formula; system; method; remark; thermochemical threshold energy at 0 K [eV]
the gas-phase dissociative ionization e⁻ + SbOBr2 → SbBr2 + O⁺ + 2 e⁻; -; CCSD(T)//ωB97X-D3(BJ); not checked against measurements; 16.41
the gas-phase dissociative ionization e⁻ + EtOH → CH3CHOH⁺ + H + 2 e⁻; parent molecule: ethanol; ωB97M-V//ωB97X-D3(BJ); -; 10.60
polar dissociation of an isolated InH3(AsH3) molecule to InH2(AsH3)⁺ and H⁻ by electron impact; -; CCSD(T)//ωB97X-D3(BJ); not checked against measurements; 8.26
I⁻ + CoOI⁺ (rearranged) ion-pair channel of gas-phase CoOI2 under electron impact; -; CCSD(T)//ωB97X-D3(BJ); "not checked against measurements; a ground state's spin is unsure"; 7.19
gas-phase dissociative ionization e⁻ + GeH2(py) → GeH2⁺ (as loosely held pieces) + pyridine + 2 e⁻; py: pyridine; r2SCAN-D4//ωB97X-D3(BJ); not checked against measurements; 10.08
reaction Zn(O2CH)(g) + e⁻ → Zn⁺(g) + O2CH(g) + 2e⁻; -; ωB97M-V//ωB97X-D3(BJ); not checked against measurements; 11.59
gas-phase dissociative ionization e⁻ + AcOMe → OAc + CH3⁺ + 2 e⁻; parent molecule: methyl acetate; B2GP-PLYP-D3(BJ)//ωB97X-D3(BJ); this method's mean absolute error is over its lab check's limit; 13.38
gas-phase ion-pair formation e⁻ + Se(NH2)(OiPr) → Se(NH2)⁻ + OiPr⁺ (rearranged) + e⁻; -; ωB97M-V//ωB97X-D3(BJ); not checked against measurements; 6.50
the gas-phase dissociative electron attachment e⁻ + Zn(OiPr)2 → Zn(OiPr) + OiPr⁻; -; PBE0-D3(BJ)//ωB97X-D3(BJ); not checked against measurements; 1.85
gas-phase dissociative ionization e⁻ + SeCl(OiPr) → Se(OiPr) + Cl⁺ + 2 e⁻; -; B2GP-PLYP-D3(BJ)//ωB97X-D3(BJ); not checked against measurements; 15.44
dissociative ionization of gaseous RuCl2(CO)2 to RuCl2(CO)⁺ + CO + 2e⁻ by electron impact; -; CCSD(T)//ωB97X-D3(BJ); "not checked against measurements; a ground state's spin is unsure"; 10.84
the gas-phase ion-pair formation e⁻ + GaCl2(OH2) → GaCl2⁻ + H2O⁺ + e⁻; -; CCSD(T)//ωB97X-D3(BJ); not checked against measurements; 10.02
gas-phase dissociative electron attachment e⁻ + SeMe(NCO) → SeMe + NCO⁻; -; r2SCAN-D4//ωB97X-D3(BJ); not checked against measurements; -0.83
gas-phase dissociative electron attachment e⁻ + ZnMe(SiCl3) → Zn(SiCl3)⁻ + CH3; -; ωB97M-V//ωB97X-D3(BJ); not checked against measurements; 0.61
the gas-phase dissociative ionization e⁻ + AcOMe → CH3OCO + CH3⁺ + 2 e⁻; parent molecule: methyl acetate; r2SCAN-D4//ωB97X-D3(BJ); -; 13.88
gas-phase dissociative electron attachment e⁻ + n-C3F7I → n-C3F7⁻ + I; parent molecule: heptafluoro-1-iodopropane; B2GP-PLYP-D3(BJ)//ωB97X-D3(BJ); not checked against measurements; 0.20
polar dissociation of an isolated GaH2(NiPr2) molecule to GaH(NiPr2)⁺ and H⁻ by electron impact; -; ωB97M-V//ωB97X-D3(BJ); not checked against measurements; 8.55
Br⁻ + MnOBr⁺ (rearranged) ion-pair channel of gas-phase MnOBr2 under electron impact; -; B2GP-PLYP-D3(BJ)//ωB97X-D3(BJ); "not checked against measurements; spin-contaminated"; 7.95
reaction SnF(NH2)3(g) + e⁻ → Sn(NH2)3⁺(g) + F(g) + 2e⁻; -; ωB97M-V//ωB97X-D3(BJ); "not checked against measurements; a structure keeps a stray imaginary mode"; 11.59
polar dissociation of an isolated NiBr2 molecule to NiBr⁺ and Br⁻ by electron impact; -; CCSD(T)//ωB97X-D3(BJ); "not checked against measurements; a ground state's spin is unsure"; 9.00
the gas-phase dissociative electron attachment e⁻ + MoHF → MoF + H⁻; -; r2SCAN-D4//ωB97X-D3(BJ); not checked against measurements; 1.85
gas-phase dissociative electron attachment e⁻ + InMe(PH3) → In(PH3) + CH3⁻; -; CCSD(T)//ωB97X-D3(BJ); not checked against measurements; 2.24
the gas-phase dissociative ionization e⁻ + AsO2H → As(O)H⁺ (rearranged) + O + 2 e⁻; -; ωB97M-V//ωB97X-D3(BJ); "not checked against measurements; unsure, as CCSD(T) disagrees"; 11.49
polar dissociation of an isolated RuHCl molecule to RuH⁺ and Cl⁻ by electron impact; -; r2SCAN-D4//ωB97X-D3(BJ); "not checked against measurements; a ground state's spin is unsure"; 8.39